compound, system, functional, result
first intermediate in the cleavage of the Ta–O bond of the Ta₂O₅ cluster model TaO(OH)₂-OTaO(OH)₂ by HF₂⁻ in water, "2 further explicit waters, etchant at 1 mol/L, a path on which the metal first binds the new group; at this point: with the bond whole and a new group other than water on the metal", ωB97M-V/SMD//B3LYP-D4, Ta-O Wiberg bond order (bond to the leaving group) 0.94; intrinsic atomic orbital charge on the central Ta 2.02 e; intrinsic atomic orbital charge on the leaving O -0.81 e; Ta-F Wiberg bond order (new bond) 0.61
second transition state for cleavage of the Ta–O bond in the Ta₂O₅ cluster model TaO(OH)₂-OTaO(OH)₂ by HF₂⁻ in water, "no further explicit waters, etchant at 1 mol/L, a path on which the metal first binds the new group; at this point: Ta-F forms and H transfer", ωB97M-V/SMD//B3LYP-D4, Ta-O Wiberg bond order (bond to the leaving group) 0.61; intrinsic atomic orbital charge on the central Ta 1.95 e; intrinsic atomic orbital charge on the leaving O -0.83 e; Ta-F Wiberg bond order (forming bond) 0.04